Simulation summary

[DFT-HSE06] CoCu7 (P21/m): density of states within about 0.4 eV of the Fermi energy = 0.222 states/eV per atom, spin polarization P close to the Fermi level = -6.02 %, maximum spin magnetic moment on a single atom = 2.180 μ_B
[DFT-PBEsol] CaPtAs (P-6m2), neutral platinum on the arsenic site (site 2 of 2), 36 atoms/cell (remark: doubtful): density of states within about 0.4 eV of the Fermi energy = 0.464 states/eV per atom
[DFT-r2SCAN] W8Mo (I4/mmm), neutral molybdenum on the tungsten site (next to 2 Mo and 6 W), supercell size: 27 atoms, chemical potential limit: W-rich: formation enthalpy = 0.01 eV
[PET-OMat-S (machine-learned potential)] IrPt4Ni5 (P4/mmm): modulus of rigidity (Hill average) = 91.08 GPa, E_VRH = 240.2 GPa, single-crystal elastic constant C11 = 368.3 GPa, single-crystal elastic constant C12 = 142.4 GPa, single-crystal elastic constant C13 = 176.5 GPa, single-crystal elastic constant C33 = 269.6 GPa
[DFT-r2SCAN] BaNiGe2 (R-3m): volume per atom = 22.0 Å³/atom
[DFT-r2SCAN] Fr3K2AgP2 (R-3m): single-crystal elastic constant C44 = 5.99 GPa, Hill-averaged Poisson ratio = 0.306, longitudinal wave speed cL in a polycrystal = 2.428 km/s, S-wave velocity of the polycrystalline material = 1.282 km/s, Debye temperature from elastic constants = 128.5 K
[DFT-PBEsol] CrAlF6 (R-3) (remark: without LO-TO splitting): highest optical phonon frequency at Γ = 663 cm⁻¹
[DFT-HSE06] FeCoSn4 (I422): density of states within about 0.2 eV of the Fermi energy = 0.294 states/eV per atom, spin polarization P close to the Fermi level = -1.95 %, maximum spin magnetic moment on a single atom = 2.656 μ_B
[DFT-PBEsol] LaPd4Hg (F-43m): formation energy = -0.65 eV/atom
[MS0] KTlAu2Te2(11-20) surface (P-3m1), slab thickness = 7.0 Å: E_vac − E_CBM = 3.48 eV
[DFT-r2SCAN] hcp Y (P63/mmc), Zr substituting for Y, 1 in 36: a = 3.670 Å, c-axis length = 5.674 Å, average distance from the dopant site to its 12 nearest neighbors = 3.532 Å, relative change in volume per atom = -1.013 %
[LDA+U] CmO2(311) surface (Fm-3m), slab thickness = 9.7 Å: magnetic moment per atom = 2.00 μB/atom
[MS-PBEl] IrGaO4 (I41md), neutral iridium monovacancy, 24-atom host supercell, chemical potentials taken from the elemental phases (remark: doubtful: it includes the strain energy of another functional's geometry): formation enthalpy = 7.18 eV
[rev-vdW-DF2] Co3Ni(111) surface (Pm-3m), slab thickness = 10.0 Å (remark: doubtful): spin polarization P close to the Fermi level = -66.66 %
[DFT-PBEsol] LiInMn4Rh6 (I4/mmm): magnetic moment per atom = 1.25 μB/atom
[DFT-r2SCAN] Ba2BiTaO6 (R-3), substitutional tin on the tantalum site, on 1 of 4 sublattice sites (remark: doubtful): net magnetic moment of the simulation cell (spin only) = 1 μ_B
[DFT-HSE06] Sr2H3B5O11 (C2), neutral boron monovacancy (site 1 of 3), 42 atoms/cell: calculated widest band gap in the vicinity of the Fermi level = 3.825 eV, calculated electronic gap between occupied and empty levels = 1.325 eV, net magnetic moment of the simulation cell (spin only) = 3 μ_B, maximum spin magnetic moment on a single atom = 0.583 μ_B
[TM] Hf4Co7Ge6 (Im-3m), substitutional tantalum on the hafnium site, on 1 of 8 sublattice sites (remark: doubtful: it includes the strain energy of another functional's geometry): substitutional energy = 1.34 eV
[DFT-PBEsol] MnPt7Si2(100) surface (I4/mmm), slab thickness = 3.9 Å (remark: not the ground state): E_vac − EF = 5.24 eV
[r2SCAN+rVV10] K2LiGaAs2 (Cmce), substitutional cadmium on the gallium site, on 1 of 4 sublattice sites: substitutional energy = 0.96 eV
[DFT-PBEsol] MnNiCu2 (P4/mmm), neutral H interstitial, 32-atom cell: largest atomic shift in the host crystal = 0.067 Å
[DFT-PBEsol] LaCuO3 (Imma), neutral oxygen monovacancy (6-fold site), 40-atom host supercell, chemical potentials taken from the elemental phases: formation enthalpy = 1.40 eV
[DFT-r2SCAN] Hf3Fe2Ni (P4/mmm): density of states within about 0.4 eV of the Fermi energy = 0.685 states/eV per atom
[v2-sregTM] Hf2Nb2WC5 (R3m), neutral oxygen interstitial, 40 atoms/cell: density of states within about 0.4 eV of the Fermi energy = 0.282 states/eV per atom
[DD-RSH-CAM] SrTe2 (Pnma), neutral Sr vacancy, 24-atom cell: calculated widest band gap in the vicinity of the Fermi level = 0.862 eV
[DFT-HSE06] Y3Ag2In(110) surface (P4/mmm), slab thickness = 7.6 Å: E_vac − EF = 3.45 eV
[HISS] lithium hexafluorogermanate(101) surface (P42/mnm), slab thickness = 8.1 Å (remark: doubtful: it includes the strain energy of another functional's geometry): surface formation energy = 0.27 J/m2
[PET-OMAD-S (machine-learned potential)] CaInClBr2 (Cmcm), (110) surface, 12.2 Å film: surface formation energy = 0.25 J/m2
[DFT-HSE06] Ti3C2O(010) surface (C2/m), slab thickness = 9.1 Å: E_vac − EF = 3.06 eV
[DFT-PBEsol] plutonium(III) oxybromide(100) surface (P4/nmm), slab thickness = 4.0 Å: surface formation energy = 0.49 J/m2
[r2SCAN+SOC] Y2IrSi (C2), substitutional gold on the iridium site, on 1 of 7 sublattice sites: density of states within about 0.4 eV of the Fermi energy = 0.696 states/eV per atom
[PET-OMAD-S (machine-learned potential)] ZnCdGe2P2As2 (C2): formation energy = -0.11 eV/atom